Calculated properties

Q: What does optB88-vdW give for HOF [P212121]?
A: The frequency of the lowest Γ-point optical mode (negative values denote imaginary frequencies) is 85.77 cm^-1.

Q: What does PET-MAD-S 1.6 (machine-learned potential) give for Hf2ZrN2 [R-3m]?
A: The frequency of the lowest Γ-point optical mode (negative values denote imaginary frequencies) is 91.60 cm^-1.